Computed values

Calculations on an O atom (neighbours Ga at 1.85 Å (which has 5 O), Zn at 2.02 Å (4 O), In at 2.09 Å (4 O); 3.32 Å from the defect) at an O vacancy holding two H (charge 0; as two H on metals; the missing O was bonded to 2 In and 1 Ga; nearest metals In at 2.0 Å, Ga at 2.0 Å, In at 2.9 Å, Ga at 3.6 Å and Ga at 3.9 Å) in InGaZnO4 in the amorphous phase with HSE06 on r2SCAN geometries (remark: such values missed their lab check; a learned potential made the glass; includes a lasting rearrangement of the glass) yield a quadrupole coupling C_Q of ¹⁷O of 5.32 MHz and a field-gradient asymmetry η of 0.51.